Simulation summary

We ran r2SCAN on SrGaAlSe4 in P4/nbm and found that its unit-cell parameter a is 7.807 Å, its unit cell dimension c is 6.227 Å, its density is 4.377 g/cm^3 and its average distance from each atom to its closest neighbor is 2.528 Å.

We ran HSE06 on cubic MgZn3Te4 in P-43m and found that its V/N is 30.1 Å³ per atom.

We ran SG4 on IrPtSn4 in P4/mmm (-0.8% biaxial strain in the (001) plane) and found that its lowest zone-center optical phonon frequency (negative if imaginary) is 89.95 1/cm.

When Ga5As4Sb in R3m is calculated with PET-OMAD-S (machine-learned potential) (remark: without LO-TO splitting), the highest Γ-point phonon frequency is 258 1/cm.

We ran LDA on orthorhombic Mg3Rh2Cu in Cmmm and found that its calculated band gap is 0.00 eV.

We ran r2SCAN on orthorhombic Ga3AlN2As2 in Fmm2 and found that its density is 5.291 g/cm^3, its average distance from each atom to its closest neighbor is 2.103 Å, its unit-cell parameter a is 7.140 Å, its lattice constant b is 7.205 Å, its unit cell dimension c is 10.10 Å and its mean distance d_avg of the 4 nearest atoms from the N site is 2.047 Å.

When trigonal Cd5HgTe6 in P31m is calculated with SevenNet-l3i5 (machine-learned potential), the polycrystalline shear modulus in the Voigt-Reuss-Hill approximation is 11.25 GPa, the Young's modulus (Voigt–Reuss–Hill average) is 30.54 GPa, the highest Γ-point phonon frequency of the simulation cell is 141.6 1/cm, the ΔH_mix relative to CdTe (P63mc) and HgTe (P63mc) is 2.963 meV/atom, the VRH Poisson's ratio is 0.357 and the longitudinal wave speed c_L in a polycrystal is 2.960 km/s.

When orthorhombic NiCo3 in Pmmm is calculated with r2SCAN, the lowest zone-center optical phonon frequency (negative if imaginary) is 143.4 1/cm.

We ran LDA on tetragonal Y2CdCu3 in P4mm (remark: doubtful: it includes the strain energy of another functional's geometry) and found that its formation energy is -0.16 eV per atom.

When orthorhombic Sr6Cu2AuBi3 in Immm is calculated with HSE06, the calculated band gap is 0.35 eV.

When PtV2S4Se2 in C2/m is calculated with PBEsol+DMFT, the calculated band gap is 0.00 eV.

We ran HSE06 on monoclinic Be3ZnSeTe3 in Pm and found that its V/N is 22.6 Å³ per atom.

When ε-Ag3Sn (ε_biax = -1% in the (001) plane) is calculated with LAK, the calculated band gap is 0.00 eV. Measurements on unstrained Ag3Sn (Pmmn) find a band gap of 0 eV (a metal, no gap).

When tetragonal Ca2AuAl7 in P4mm is calculated with r2SCAN+SOC, the V/N is 20.4 Å³ per atom.

We ran r2SCAN on CdTi2C in Cm and found that its V/N is 15.0 Å³ per atom.

When triclinic PdPtSn2S8 in P-1 is calculated with r2SCAN+D3(BJ), the lowest zone-center optical phonon frequency (negative if imaginary) is 78.49 1/cm.

When hexagonal NiCN2 in P-6m2 (external pressure of 4 GPa) is calculated with PBEsol, the unit-cell parameter a is 2.980 Å, the unit cell dimension c is 9.119 Å, the density is 4.673 g/cm^3, the average distance from each atom to its closest neighbor is 1.432 Å, the minimum first-shell distance around C is 1.240 Å and the distance from C to its farthest first-shell neighbor is 1.240 Å.

When trigonal HfSSe in P3m1 (ε_biax = +1% in the (0001) plane) is calculated with HSE06+D3(BJ), the calculated min. direct gap is 1.847 eV, the strain energy per atom is 2.302 meV/atom and the mean in-plane stress σ_∥ (positive = tensile) is 1.620 GPa.

When tetragonal MgYZn2Hg in I-4m2 is calculated with vdW-DF-C09, the calculated band gap is 0.00 eV.

When orthorhombic Sn2GeSi in Pmm2 is calculated with BLYP, the formation energy is 0.13 eV per atom.

When cubic TiZrZn2 in Fm-3m is calculated with MACE-MPA-0 (machine-learned potential), the V/N is 17.1 Å³ per atom.

When triclinic Mn3HgTe4 in P1 is calculated with PET-OMat-S (machine-learned potential), the polycrystalline shear modulus in the Voigt-Reuss-Hill approximation is 11.15 GPa, the Young's modulus (Voigt–Reuss–Hill average) is 30.15 GPa, the VRH Poisson's ratio is 0.352, the longitudinal wave speed c_L in a polycrystal is 2.982 km/s, the polycrystalline shear wave velocity is 1.426 km/s and the Debye temperature from elastic constants is 148.6 K.

We ran r2SCAN on orthorhombic MnFeB2 in Amm2 (+4.5% biaxial (001) strain at constant perpendicular cell length) and found that its average distance from each atom to its closest neighbor is 2.015 Å, its minimum first-shell distance around Fe is 2.220 Å and its distance from Fe to its farthest first-shell neighbor is 2.264 Å.

When monoclinic Pd4AuIn in C2/m (external pressure of 6 GPa) is calculated with TM, the V/N is 15.3 Å³ per atom.